We ran DFT (PBEsol) on Co2GaSn3 (Fmm2) and found that its formation enthalpy is -0.16 eV/atom.